- ordered Al0.75Ga0.25O (C2, no. 5): r²SCAN bulk modulus K 110 GPa
- La3Pt4Ge2 (C2/m), (001) surface, 16.5 Å film: HSE electronic density of states near the Fermi level (within about 0.2 eV) 0.447 states/eV per atom
- Y6Ga2Al (P-62m, no. 189): MACE-MPA-0 (machine-learned potential) lowest q = 0 optical phonon frequency ν_opt (minus sign if imaginary) 48.51 cm^-1
- ZrSn2Se6 (P-3m1, no. 164), neutral Sn antisite on the Zr site (SnZr), 36-atom cell, from the pure elements: HSE06+D3(BJ) (remark: doubtful: it includes the strain energy of another functional's geometry) E_form 3.9 eV
- Ti4CO5 (P-1, no. 2), neutral O vacancy defect (VO) (site 1 of 3), 30-atom cell, from the pure elements: HSE (remark: doubtful: it includes the strain energy of another functional's geometry) E_form 5.2 eV
- FrKAg2Te2 (P-3m1, no. 164), Cl substitutional on Te (ClTe), 1 in 8: SCAN calculated maximum bandgap in the neighbourhood of the Fermi energy 0.279 eV, calculated HOMO-LUMO gap 0.000 eV
- Sr2Mg2Sb3 (P-1, no. 2): r²SCAN calculated maximum bandgap in the neighbourhood of the Fermi energy 0.550 eV, calculated HOMO-LUMO gap 0.550 eV
- wurtz-stannite Cu2HgSiS4, In substitutional on Hg (InHg), 1 in 4: r²SCAN lattice parameter along the a axis 7.733 Å, b lattice parameter 6.410 Å, cell parameter along the c axis 6.256 Å, mean distance between the dopant and its 4 nearest neighbours 2.648 Å, volume change per atom 0.938 %
- (10-10) Y2PdAs2 surface (P63mc, no. 186), 11.0 Å film: GGA-PBEsol specific surface energy 1.6 J m-2
- TaPd8 (I4/mmm), (100) surface, 8.2 Å film: BLYP electronic density of states near the Fermi level (within about 0.2 eV) 0.971 states/eV per atom
- CaMg4Rh (Pmma), neutral Mg vacancy (5-fold site), 24-atom cell, from the pure elements: GGA-PBEsol E_form 1.5 eV
- Nb5Se4 (I4/m, no. 87): HSEsol electronic density of states near the Fermi level (within about 0.2 eV) 0.401 states/eV per atom